Relaxed structures from a DFT study of interstitial H near the interface of HfO2/SiO2 on Si0.75Ge0.25(001) strained to Si

They can include metastable forms and reference structures, such as a clean host or a free molecule. Learned potentials proposed many of the starting structures, and made any amorphous part.

A periodic cell (Ge22H5Hf33O130Si100, charge +1), relaxed in r2SCAN:
290
Lattice="10.8885 0 0 0 10.8885 0 1.0626 -0.3853 38.1647" pbc="T T T"
O 2.817 8.529 -0.001
O 2.844 2.766 0.097
O 8.32 8.112 0.147
Si 4.044 3.88 0.206
Si 9.462 9.272 0.197
Si 1.597 1.754 0.283
Si 1.977 7.142 0.314
Si 7.255 6.921 0.412
Si 7.495 1.793 0.462
Si 9.173 3.529 0.465
Si 0.196 8.135 1.519
Si 8.499 0.052 1.627
Si 5.67 2.778 1.589
Si 3.059 5.538 1.606
Ge 5.595 8.168 1.591
Ge 2.687 0.103 1.665
Ge 0.077 2.73 1.811
Ge 8.348 5.328 1.76
Si 4.298 1.363 2.92
Ge 6.997 9.618 2.943
Ge 1.57 4.227 2.979
Si 9.793 6.778 2.98
Si 1.458 9.485 3.013
Si 6.903 4.073 3.138
Si 4.321 6.817 3.083
Si 9.739 1.276 3.189
Ge 8.371 8.157 4.348
Si 5.599 0.033 4.381
Ge 2.905 2.743 4.363
Si 8.323 2.703 4.444
Si 0.191 5.49 4.446
Si 2.901 8.19 4.382
Si 0.221 -0.043 4.511
Si 5.638 5.482 4.496
Si 6.966 1.348 5.767
Si 1.577 1.362 5.813
Si 4.266 4.101 5.78
Si 9.723 4.08 5.786
Si 1.563 6.832 5.763
Si 7.025 6.822 5.825
Si 4.271 9.541 5.774
Si 9.716 9.496 5.793
Si 2.955 0.034 7.175
Ge 8.339 -0.013 7.158
Ge 5.606 2.709 7.152
Si 11.085 2.725 7.175
Ge 2.9 5.463 7.172
Si 8.398 5.464 7.174
Ge 11.059 8.128 7.18
Si 5.645 8.184 7.173
Si 9.725 1.358 8.537
Ge 6.993 4.111 8.548
Ge 1.557 9.556 8.546
Si 4.281 1.364 8.593
Si 1.534 4.094 8.56
Si 4.308 6.808 8.553
Si 9.711 6.784 8.608
Si 6.991 9.52 8.577
Si 5.676 0.019 9.943
Si 11.026 -0.01 9.921
Si 2.938 2.782 9.914
Ge 8.347 2.69 9.962
Si 11.083 5.436 9.961
Si 5.625 5.458 9.955
Ge 2.95 8.164 9.963
Si 8.35 8.17 9.955
Si 1.543 1.383 11.143
Si 9.691 4.101 11.298
Si 1.55 6.795 11.335
Si 6.977 6.816 11.301
Si 4.361 9.55 11.297
Si 6.989 1.331 11.406
Si 4.3 4.103 11.367
Si 9.684 9.531 11.362
Ge 2.947 0.093 12.521
Ge 11.046 2.644 12.559
Si 2.966 5.522 12.712
Ge 8.322 5.461 12.711
Si 11.085 8.168 12.692
Si 8.325 -0.037 12.808
Si 5.651 2.72 12.774
Ge 5.672 8.18 12.759
Ge 1.552 4.061 13.893
Si 1.633 9.583 13.885
Si 4.276 1.318 14.087
Si 9.756 1.304 14.076
Si 9.735 6.837 14.089
Si 6.971 4.088 14.177
Si 4.224 6.9 14.194
Ge 7.023 9.511 14.361
Si 2.63 2.493 15.243
Si 10.911 5.2 15.246
Si 0.533 0.162 15.313
Si 8.701 2.952 15.336
Si 3.245 8.757 15.366
Si 5.043 10.406 15.413
Si 5.824 5.746 15.462
Si 8.245 7.82 15.64
O 1.556 1.365 15.743
O 9.808 4.088 15.8
O 7.053 6.737 15.884
H 0.796 5.811 16.346
O 3.058 3.298 16.58
O 8.171 2.173 16.668
O 11.176 10.228 16.713
H 5.286 -0.049 16.819
O 2.459 8.632 16.829
O 5.096 5.408 16.877
O 8.891 8.062 17.129
Si 1.263 9.348 17.693
O 6.475 3.553 18.025
Si 2.588 3.368 18.13
Si 7.851 2.708 18.167
O 1.063 3.963 18.232
O 10.024 5.892 18.154
Si 5.309 4.644 18.282
Si 9.778 7.48 18.372
O 11.21 8.232 18.386
O 2.68 1.884 18.736
O 9.223 3.452 18.652
O 3.824 4.204 18.797
Si 10.498 4.476 18.813
O 1.954 10.252 18.839
O 7.426 1.501 19.126
O 5.948 5.567 19.447
Si 2.061 0.746 19.686
O 8.994 7.721 19.795
O 0.561 1.27 20.045
O 6.661 10.064 20.137
Si 7.524 0.539 20.411
O 10.726 4.728 20.38
O 9.122 0.255 20.584
O 2.925 0.559 21.032
Si 6.387 5.182 20.963
Si 10.383 1.026 21.209
O 7.832 4.524 21.229
Si 9.194 7.983 21.389
Hf 5.996 8.793 21.471
O 5.285 4.148 21.59
O 6.384 6.654 21.666
O 10.367 8.946 21.735
O 7.073 1.204 21.803
O 3.252 5.747 21.819
Hf 9.714 4.456 21.99
O 4.146 8.221 22.041
O 10.026 2.41 22.053
O 9.321 6.573 22.242
O 7.855 8.566 22.215
O 2.852 3.131 22.318
Si 3.889 4.354 22.346
O 1.547 7.686 22.306
O 11.036 0.272 22.49
Si 3.011 7.174 22.526
O 5.387 10.271 22.732
Hf 3.147 1.024 22.942
O 11.291 4.807 23.3
Hf 0.691 9.225 23.277
O 2.581 9.946 23.445
Hf 7.578 6.629 23.492
Hf 6.577 0.841 23.691
O 4.901 1.95 23.739
O 1.589 1.804 23.887
O 3.84 4.588 24.005
O 6.467 4.999 23.975
Hf 10.433 1.531 24.11
O 8.858 4.855 24.106
O 8.406 1.974 24.161
O 3.343 7.195 24.202
O 5.876 7.606 24.197
Hf 1.844 3.819 24.325
Hf 4.435 9.183 24.28
O 11.461 7.821 24.815
Hf 10.43 6.025 24.885
O 8.73 7.445 24.942
O 10.636 10.595 24.888
O 6.218 10.137 25.047
Hf 5.035 5.914 25.138
O 3.713 0.329 25.212
Hf 7.502 3.598 25.165
O 10.998 3.065 25.411
O 1.378 5.471 25.621
O 6.579 1.662 25.702
Hf 4.539 2.193 25.871
O 2.714 3.004 26.055
O 5.587 4.003 26.088
Hf 2.152 7.308 26.163
O 3.712 8.763 26.184
O 6.698 6.265 26.476
O 3.757 6.015 26.667
O 8.605 9.761 26.675
O 9.789 5.988 26.762
Hf 6.822 -0.253 26.907
Hf 8.299 7.577 26.933
Hf 10.523 10.414 26.939
O 1.454 0.769 27.007
O 1.278 9.111 27.023
O 7.995 3.747 27.06
Hf 3.019 10.467 27.052
O 9.925 1.446 27.187
Hf 0.938 2.71 27.305
O 4.686 0.888 27.508
O 6.499 8.805 27.707
Hf 6.507 4.908 28.04
O 1.934 6.891 28.228
O 9.972 7.934 28.178
O 7.265 1.125 28.343
O 10.389 3.905 28.357
Hf 8.875 2.488 28.526
O 2.238 3.784 28.479
O 4.901 3.662 28.612
Hf 3.375 5.466 28.648
O 8.022 6.16 28.701
Hf 9.955 5.848 28.899
O 5.222 6.38 29.002
O 2.767 9.708 29.016
O 10.618 10.326 29.029
Hf 0.83 8.504 29.129
Hf 5.596 1.875 29.346
O 0.923 1.86 29.508
Hf 5.775 8.314 29.533
O 7.295 3.459 29.556
O 5.41 10.467 29.804
O 3.732 1.497 30.057
O 11.063 6.932 30.278
O 9.272 1.871 30.428
Hf 2.357 2.959 30.353
O 2.906 5.108 30.544
O 7.387 8.183 30.522
Hf 10.896 0.482 30.733
Hf 3.608 10.351 30.658
O 9.535 4.657 30.891
O 4.407 8.454 31.035
O 0.919 9.354 31.043
O 5.851 2.496 31.391
Hf 7.927 3.231 31.538
O 1.948 0.851 31.756
O 1.056 3.68 31.81
Si 10.576 4.495 32.103
Si 7.713 8.395 32.087
O 3.498 3.372 32.234
O 7.083 4.917 32.239
Hf 11.163 7.857 32.284
O 9.881 0.086 32.434
O 2.394 7.203 32.417
O 9.172 7.839 32.373
O 7.457 9.945 32.45
Hf 2.509 5.176 32.612
Si 4.832 2.594 32.661
O 7.802 1.701 32.793
O 11.232 5.8 32.785
O 3.225 9.831 32.839
O 6.505 7.582 32.914
Si 8.403 0.236 33.062
Si 2.756 0.464 33.133
O 4.265 1.117 33.059
O 4.73 5.936 33.103
Hf 4.068 7.945 33.08
O 9.755 3.568 33.202
Si 6.379 5.93 33.245
O 5.439 3.318 33.997
O 11.202 8.698 34.094
O 1.932 0.758 34.46
O 2.459 5.215 34.59
O 8.252 0.042 34.69
O 7.187 5.828 34.669
Si 9.978 3.413 34.851
O 3.431 7.655 34.967
O 11.509 2.875 35.197
O 8.8 2.482 35.422
O 9.651 4.889 35.411
O 9.267 7.443 35.424
O 3.483 2.534 35.492
Si 5.111 2.792 35.512
Si 10.764 8.12 35.521
Si 1.952 1.953 35.554
Si 8.5 6.03 35.611
Si 2.469 6.485 35.583
Si 7.801 1.221 35.69
O 6.191 1.563 35.666
O 11.844 6.98 35.918
H 5.946 7.77 36.676
O 5.433 3.788 36.773
O 10.799 9.203 36.775
O 1.838 1.274 37.034
O 7.914 5.912 37.131
O 2.949 5.969 37.061
O 8.112 0.742 37.2
H 10.761 3.626 37.34
H 5.542 9.983 37.502
Si 5.441 8.543 37.835

A periodic cell (Ge22H5Hf33O130Si100, charge +1), relaxed in HSE06:
290
Lattice="10.8885 0 0 0 10.8885 0 1.0626 -0.3853 38.1647" pbc="T T T"
O 2.851 2.741 0.119
O 2.821 8.569 0.077
Si 4.041 3.865 0.22
O 8.319 8.104 0.167
Si 9.458 9.261 0.209
Si 1.588 1.754 0.289
Si 1.991 7.163 0.334
Si 7.252 6.916 0.422
Si 7.49 1.778 0.478
Si 9.165 3.504 0.486
Si 0.187 8.118 1.528
Si 8.496 0.036 1.636
Si 5.668 2.767 1.599
Si 3.056 5.531 1.608
Ge 5.604 8.142 1.618
Ge 2.632 0.121 1.726
Ge 0.074 2.715 1.829
Ge 8.341 5.314 1.76
Si 4.313 1.349 2.936
Ge 1.568 4.223 2.986
Si 9.79 6.757 2.988
Si 1.436 9.446 3.043
Ge 7.001 9.603 2.96
Si 6.902 4.059 3.146
Si 4.319 6.794 3.099
Si 9.734 1.254 3.2
Si 5.602 0.012 4.392
Ge 2.898 2.725 4.359
Si 8.324 2.689 4.445
Ge 8.373 8.137 4.353
Si 2.904 8.168 4.394
Si 0.189 5.478 4.452
Si 5.638 5.462 4.505
Si 0.214 10.83 4.525
Si 1.574 1.349 5.818
Si 6.965 1.336 5.768
Si 4.263 4.082 5.781
Si 9.721 4.066 5.788
Si 1.559 6.817 5.769
Si 7.023 6.806 5.831
Si 4.269 9.527 5.782
Si 9.711 9.476 5.801
Si 2.954 0.022 7.175
Ge 8.337 -0.026 7.156
Ge 5.604 2.693 7.151
Si 11.082 2.712 7.173
Ge 2.898 5.446 7.168
Si 8.398 5.45 7.173
Ge 11.059 8.113 7.184
Si 5.643 8.17 7.173
Si 9.724 1.345 8.533
Ge 6.99 4.099 8.545
Si 4.306 6.794 8.549
Ge 1.556 9.546 8.546
Si 4.279 1.351 8.593
Si 1.53 4.08 8.557
Si 9.709 6.769 8.608
Si 6.988 9.508 8.575
Si 5.675 0.007 9.937
Si 11.023 -0.021 9.914
Si 2.936 2.772 9.906
Si 5.621 5.447 9.946
Si 8.348 8.159 9.946
Ge 8.346 2.677 9.954
Si 11.083 5.423 9.955
Ge 2.951 8.153 9.956
Si 1.54 1.373 11.13
Si 9.691 4.091 11.287
Si 1.549 6.785 11.326
Si 6.972 6.807 11.287
Si 4.362 9.54 11.29
Si 6.986 1.319 11.399
Si 4.298 4.093 11.357
Si 9.682 9.521 11.351
Ge 2.947 0.086 12.505
Ge 11.043 2.632 12.544
Si 2.97 5.519 12.698
Ge 8.321 5.455 12.691
Ge 5.673 8.169 12.748
Si 11.084 8.159 12.676
Si 8.324 -0.048 12.794
Si 5.647 2.711 12.759
Ge 1.554 4.055 13.871
Si 1.633 9.573 13.867
Si 4.275 1.311 14.072
Si 9.753 1.294 14.062
Si 9.73 6.831 14.07
Si 6.969 4.083 14.152
Si 4.227 6.892 14.185
Ge 7.025 9.5 14.346
Si 2.628 2.486 15.224
Si 10.903 5.19 15.217
Si 0.535 0.155 15.289
Si 8.693 2.946 15.31
Si 3.248 8.752 15.343
Si 5.832 5.738 15.446
Si 5.043 10.396 15.388
Si 8.246 7.813 15.627
O 1.554 1.359 15.708
O 9.798 4.081 15.76
O 7.058 6.73 15.864
H 0.778 5.794 16.326
O 8.158 2.181 16.645
O 3.045 3.288 16.565
O 11.187 10.229 16.692
H 5.285 -0.064 16.794
O 2.47 8.638 16.809
O 5.116 5.388 16.862
O 8.895 8.054 17.114
Si 1.274 9.351 17.671
O 6.467 3.531 18.038
Si 7.855 2.704 18.148
Si 2.581 3.369 18.113
O 1.063 3.972 18.222
O 10.038 5.901 18.151
Si 5.31 4.632 18.27
Si 9.788 7.487 18.357
O 11.218 8.239 18.36
O 9.22 3.465 18.619
O 2.663 1.891 18.727
O 3.821 4.201 18.773
Si 10.497 4.479 18.799
O 1.96 10.255 18.819
O 7.46 1.488 19.106
O 5.942 5.554 19.44
Si 2.054 0.745 19.67
O 9.017 7.736 19.784
O 11.439 1.25 20.035
O 6.659 10.068 20.122
Si 7.524 0.538 20.398
O 10.709 4.71 20.369
O 9.116 0.248 20.599
O 2.918 0.572 21.015
Si 6.375 5.18 20.958
Si 10.381 1.02 21.207
O 7.816 4.527 21.238
Si 9.194 7.979 21.381
Hf 5.992 8.79 21.448
O 5.27 4.157 21.589
O 6.368 6.653 21.654
O 7.06 1.207 21.783
O 3.243 5.759 21.828
O 10.354 8.939 21.766
O 10.027 2.405 22.048
Hf 9.703 4.455 21.982
O 4.15 8.227 22.043
O 9.312 6.566 22.225
O 7.846 8.55 22.191
O 2.845 3.147 22.324
O 1.554 7.704 22.307
Si 3.88 4.367 22.35
O 11.038 0.274 22.487
Si 3.012 7.187 22.53
O 5.412 10.254 22.728
Hf 3.129 1.035 22.924
O 11.27 4.802 23.302
Hf 0.696 9.234 23.282
O 2.592 9.96 23.438
Hf 7.569 6.63 23.479
Hf 6.573 0.846 23.672
O 4.884 1.934 23.723
O 1.58 1.819 23.875
O 3.836 4.596 24.006
O 6.462 5.006 23.983
Hf 10.432 1.543 24.1
O 8.848 4.862 24.099
O 8.401 1.983 24.154
O 3.343 7.207 24.203
O 5.874 7.603 24.201
Hf 1.837 3.83 24.328
Hf 4.441 9.19 24.277
O 11.458 7.829 24.815
Hf 10.421 6.033 24.877
O 8.723 7.438 24.932
O 10.639 10.614 24.888
O 6.215 10.154 25.045
Hf 5.034 5.916 25.146
O 3.707 0.333 25.222
Hf 7.495 3.606 25.168
O 11 3.064 25.412
O 1.37 5.484 25.608
O 6.568 1.676 25.677
Hf 4.53 2.192 25.852
O 2.707 3.009 26.049
O 5.581 4.008 26.093
Hf 2.15 7.315 26.164
O 3.703 8.773 26.177
O 6.694 6.27 26.483
O 3.749 6.026 26.67
O 8.61 9.767 26.67
O 9.785 5.999 26.757
Hf 6.83 -0.243 26.899
Hf 8.301 7.579 26.928
Hf 10.528 10.43 26.938
O 1.455 0.775 27.017
O 1.277 9.121 27.027
O 7.982 3.753 27.064
Hf 3.018 10.473 27.056
O 9.93 1.458 27.199
Hf 0.936 2.714 27.308
O 4.684 0.909 27.502
O 6.51 8.822 27.708
Hf 6.507 4.92 28.046
O 1.93 6.896 28.224
O 9.974 7.931 28.176
O 7.258 1.142 28.331
O 10.384 3.914 28.356
Hf 8.871 2.5 28.527
O 2.238 3.788 28.483
O 4.904 3.687 28.632
Hf 3.374 5.472 28.651
O 8.025 6.17 28.698
Hf 9.957 5.861 28.892
O 5.216 6.4 29.001
O 2.767 9.713 29.022
O 10.62 10.328 29.024
Hf 0.829 8.511 29.127
Hf 5.593 1.886 29.343
O 0.921 1.87 29.522
Hf 5.782 8.331 29.532
O 7.294 3.463 29.563
O 5.405 10.478 29.791
O 3.735 1.509 30.061
O 11.059 6.94 30.276
O 9.261 1.867 30.423
Hf 2.357 2.97 30.359
O 2.895 5.109 30.545
O 7.389 8.208 30.527
Hf 10.89 0.485 30.73
Hf 3.612 10.365 30.657
O 9.545 4.642 30.916
O 4.421 8.477 31.039
O 0.905 9.357 31.04
O 5.858 2.492 31.4
Hf 7.93 3.233 31.543
O 1.951 0.85 31.756
O 1.071 3.683 31.83
Si 10.589 4.491 32.124
Si 7.723 8.409 32.088
O 3.513 3.388 32.23
O 7.089 4.916 32.256
Hf 11.167 7.859 32.286
O 9.886 0.096 32.435
O 2.408 7.21 32.418
O 9.179 7.853 32.368
O 7.467 9.954 32.464
Hf 2.519 5.187 32.618
Si 4.835 2.598 32.664
O 7.82 1.709 32.802
O 11.248 5.804 32.782
O 3.233 9.842 32.834
O 6.521 7.59 32.912
Si 8.415 0.245 33.069
Si 2.756 0.469 33.132
O 4.258 1.127 33.059
O 4.749 5.955 33.111
Hf 4.082 7.957 33.076
O 9.782 3.575 33.233
Si 6.395 5.941 33.251
O 5.433 3.311 34.008
O 11.202 8.689 34.103
O 1.932 0.765 34.457
O 2.481 5.247 34.597
O 8.264 0.048 34.696
O 7.202 5.845 34.673
Si 9.992 3.413 34.878
O 3.451 7.687 34.964
O 11.523 2.877 35.227
O 8.82 2.474 35.44
O 9.647 4.88 35.446
O 9.289 7.432 35.442
O 3.49 2.519 35.508
Si 5.116 2.779 35.52
Si 10.779 8.118 35.533
Si 1.96 1.945 35.564
Si 8.505 6.032 35.626
Si 2.499 6.517 35.585
Si 7.813 1.22 35.699
O 6.205 1.562 35.668
O 11.874 6.999 35.933
H 5.948 7.963 36.69
O 5.432 3.764 36.789
O 10.801 9.195 36.792
O 1.848 1.255 37.038
O 7.899 5.93 37.136
O 2.998 6.026 37.064
O 8.11 0.74 37.21
H 10.753 3.585 37.357
H 5.491 10.08 37.718
Si 5.439 8.609 37.921

A periodic cell (Ge22H5Hf33O130Si100, net moment 1 μB), relaxed in HSE06:
290
Lattice="10.8885 0 0 0 10.8885 0 1.0626 -0.3853 38.1647" pbc="T T T"
O 2.842 2.749 0.102
Si 4.037 3.854 0.234
O 8.324 8.107 0.151
Si 9.466 9.26 0.22
Si 1.61 1.716 0.334
Si 1.97 7.117 0.322
Si 7.252 6.924 0.435
Si 7.486 1.796 0.501
Si 9.144 3.535 0.5
Si 0.21 8.136 1.538
Ge 2.786 0.039 1.603
Si 8.499 0.045 1.639
Si 5.661 2.768 1.623
Si 3.051 5.521 1.621
Ge 5.586 8.157 1.573
Ge 0.069 2.724 1.776
Ge 8.335 5.343 1.774
Si 4.274 1.369 2.945
Ge 6.979 9.614 2.939
Ge 1.547 4.215 2.986
Si 9.797 6.782 2.992
Si 1.486 9.509 3.002
Si 6.898 4.077 3.149
Si 4.32 6.814 3.084
Si 9.748 1.278 3.185
Ge 8.363 8.161 4.338
Si 5.593 0.038 4.371
Ge 2.916 2.746 4.359
Si 8.329 2.703 4.434
Si 0.194 5.497 4.446
Si 2.899 8.194 4.369
Si 5.632 5.483 4.502
Si 0.232 10.837 4.492
Si 1.573 1.369 5.802
Si 6.96 1.355 5.753
Si 4.245 4.116 5.782
Si 9.72 4.087 5.781
Si 1.561 6.845 5.756
Si 7.021 6.829 5.822
Si 4.27 9.544 5.766
Si 9.707 9.512 5.777
Ge 8.334 -0.003 7.144
Ge 5.596 2.716 7.134
Si 2.952 0.042 7.159
Si 11.083 2.728 7.16
Ge 2.894 5.481 7.168
Si 8.395 5.47 7.163
Ge 11.05 8.14 7.16
Si 5.639 8.193 7.163
Si 9.722 1.366 8.523
Si 1.527 4.101 8.546
Ge 6.984 4.117 8.533
Si 4.304 6.82 8.546
Ge 1.551 9.565 8.531
Si 4.277 1.369 8.58
Si 9.709 6.793 8.594
Si 6.988 9.53 8.564
Si 5.673 0.027 9.928
Si 11.021 -0.002 9.902
Ge 8.343 2.697 9.944
Si 2.933 2.79 9.894
Si 11.081 5.444 9.944
Si 5.618 5.465 9.937
Ge 2.946 8.177 9.95
Si 8.346 8.179 9.935
Si 1.537 1.391 11.12
Si 4.294 4.111 11.348
Si 9.688 4.111 11.277
Si 1.546 6.804 11.319
Si 6.97 6.825 11.277
Si 9.681 9.54 11.342
Si 4.358 9.561 11.283
Si 6.985 1.339 11.39
Ge 2.943 0.106 12.499
Ge 11.041 2.652 12.535
Si 2.967 5.534 12.692
Ge 8.318 5.473 12.682
Ge 5.67 8.186 12.74
Si 11.08 8.176 12.67
Si 8.323 -0.03 12.787
Si 5.644 2.728 12.751
Ge 1.552 4.069 13.869
Si 1.631 9.589 13.862
Si 4.273 1.327 14.066
Si 9.753 1.311 14.055
Si 6.969 4.098 14.145
Si 9.727 6.847 14.066
Si 4.227 6.905 14.18
Ge 7.024 9.515 14.339
Si 2.626 2.498 15.219
Si 10.898 5.204 15.211
Si 0.534 0.171 15.284
Si 8.692 2.962 15.304
Si 3.247 8.766 15.335
Si 5.833 5.751 15.441
Si 5.041 10.411 15.381
Si 8.243 7.826 15.622
O 1.552 1.373 15.716
O 9.794 4.096 15.768
O 7.053 6.745 15.874
H 0.768 5.808 16.326
O 8.157 2.196 16.646
O 3.047 3.292 16.569
O 11.186 10.245 16.693
H 5.278 -0.051 16.789
O 2.469 8.652 16.808
O 5.124 5.39 16.863
O 8.892 8.061 17.117
Si 1.272 9.364 17.663
Si 7.857 2.709 18.149
Si 2.583 3.376 18.112
O 6.465 3.53 18.06
O 1.064 3.979 18.229
O 10.04 5.911 18.166
Si 5.311 4.638 18.27
Si 9.788 7.498 18.355
O 11.216 8.253 18.361
O 9.22 3.471 18.627
O 2.663 1.903 18.74
O 3.821 4.211 18.776
Si 10.498 4.485 18.802
O 1.958 10.263 18.82
O 7.474 1.488 19.11
O 5.941 5.56 19.445
Si 2.055 0.75 19.672
O 9.02 7.746 19.789
O 11.44 1.251 20.045
O 6.661 10.07 20.13
Si 7.527 0.541 20.404
O 10.71 4.709 20.375
O 9.117 0.245 20.613
O 2.918 0.572 21.019
Si 6.377 5.18 20.96
Si 10.383 1.018 21.216
O 7.817 4.525 21.244
Si 9.195 7.979 21.386
Hf 5.995 8.789 21.453
O 5.271 4.158 21.593
O 6.372 6.651 21.661
O 7.059 1.207 21.789
O 3.243 5.757 21.832
O 10.354 8.936 21.781
Hf 9.706 4.452 21.986
O 4.152 8.223 22.043
O 10.029 2.402 22.058
O 9.312 6.564 22.228
O 7.847 8.549 22.199
O 2.849 3.144 22.33
O 1.557 7.703 22.313
Si 3.882 4.367 22.354
O 11.041 0.271 22.495
Si 3.015 7.186 22.534
O 5.414 10.25 22.735
Hf 3.132 1.031 22.929
O 11.273 4.797 23.309
Hf 0.699 9.231 23.293
O 2.596 9.956 23.443
Hf 7.573 6.626 23.485
Hf 6.577 0.842 23.68
O 4.886 1.927 23.731
O 1.584 1.814 23.879
O 3.837 4.596 24.009
O 6.467 5.001 23.986
Hf 10.436 1.537 24.111
O 8.851 4.858 24.105
O 8.404 1.976 24.161
O 3.347 7.206 24.206
O 5.878 7.599 24.208
Hf 1.841 3.824 24.335
Hf 4.444 9.188 24.287
O 11.461 7.823 24.823
Hf 10.423 6.027 24.887
O 8.726 7.431 24.94
O 10.643 10.606 24.896
O 6.222 10.148 25.051
O 3.713 0.321 25.231
Hf 7.496 3.6 25.175
Hf 5.039 5.91 25.152
O 11.005 3.056 25.419
O 1.374 5.477 25.613
O 6.572 1.67 25.683
Hf 4.535 2.178 25.865
O 2.713 3 26.051
O 5.583 3.999 26.092
Hf 2.155 7.308 26.172
O 3.709 8.765 26.187
O 6.699 6.258 26.488
O 3.753 6.017 26.67
O 8.613 9.758 26.679
O 9.789 5.989 26.764
Hf 6.83 -0.254 26.911
Hf 8.304 7.57 26.94
O 1.462 0.764 27.019
O 1.283 9.111 27.035
Hf 10.532 10.419 26.95
O 7.986 3.743 27.069
Hf 3.023 10.46 27.073
O 9.935 1.447 27.204
Hf 0.941 2.702 27.32
O 4.695 0.89 27.508
O 6.512 8.813 27.719
Hf 6.513 4.908 28.056
O 1.942 6.89 28.229
O 9.977 7.922 28.183
O 7.265 1.131 28.338
O 10.39 3.904 28.359
Hf 8.877 2.489 28.539
O 2.246 3.776 28.481
O 4.912 3.671 28.631
Hf 3.38 5.46 28.656
O 8.028 6.163 28.703
Hf 9.96 5.848 28.906
O 5.221 6.387 29.004
O 2.774 9.705 29.036
O 10.626 10.317 29.03
Hf 0.833 8.499 29.139
Hf 5.602 1.874 29.359
O 0.928 1.857 29.52
Hf 5.781 8.321 29.549
O 7.303 3.454 29.569
O 5.414 10.471 29.805
O 3.739 1.496 30.058
O 11.069 6.923 30.274
O 9.272 1.858 30.427
Hf 2.364 2.958 30.362
O 2.903 5.093 30.541
O 7.387 8.195 30.538
Hf 10.899 0.473 30.743
Hf 3.621 10.355 30.679
O 9.55 4.634 30.911
O 0.901 9.342 31.047
O 4.425 8.467 31.051
O 5.86 2.486 31.403
Hf 7.935 3.224 31.56
O 1.954 0.831 31.759
O 1.073 3.67 31.821
Si 10.591 4.476 32.123
Si 7.725 8.388 32.103
O 3.515 3.372 32.225
O 7.089 4.905 32.259
Hf 11.17 7.846 32.306
O 9.887 0.085 32.437
O 2.41 7.195 32.42
O 9.183 7.827 32.361
O 7.476 9.933 32.479
Hf 2.523 5.17 32.624
Si 4.837 2.584 32.672
O 7.816 1.687 32.79
O 11.251 5.79 32.776
O 3.228 9.824 32.847
O 6.523 7.571 32.923
O 4.26 1.104 33.036
Si 8.418 0.23 33.084
Si 2.754 0.455 33.145
O 4.749 5.938 33.115
Hf 4.075 7.937 33.11
O 9.784 3.553 33.223
Si 6.396 5.923 33.267
O 5.432 3.296 34.011
O 11.19 8.688 34.103
O 1.933 0.752 34.464
O 2.462 5.21 34.588
O 8.269 0.046 34.706
O 7.203 5.822 34.681
Si 9.998 3.4 34.882
O 3.433 7.63 34.973
O 11.522 2.851 35.228
O 8.807 2.475 35.42
O 9.661 4.88 35.411
O 9.274 7.43 35.425
O 3.491 2.506 35.49
Si 5.114 2.769 35.536
Si 10.764 8.114 35.54
Si 1.964 1.921 35.594
Si 8.512 6.019 35.636
Si 2.467 6.465 35.601
Si 7.812 1.219 35.714
O 6.203 1.548 35.658
O 11.846 6.972 35.901
H 5.942 7.738 36.679
O 5.438 3.756 36.793
O 10.807 9.186 36.79
O 1.874 1.226 37.051
O 2.913 5.93 37.071
O 7.934 5.9 37.144
O 8.115 0.76 37.221
H 10.685 3.612 37.349
H 5.543 9.954 37.47
Si 5.43 8.523 37.831
O 3.871 8.092 38.111
